TiCaSi2O7 (C2, No. 5) by r²SCAN shifted to the HSE06 gap → direct absorption onset at α = 1 μm⁻¹ 4.94 eV, theoretical absorption onset relative to the band gap 0.07 eV, direct absorption onset at α = 10 μm⁻¹ 5.16 eV, absorption coefficient at 589 nm from direct transitions 0.00 per μm, theoretical maximum power conversion efficiency of a 0.5 μm thick solar cell from direct absorption 0.0 %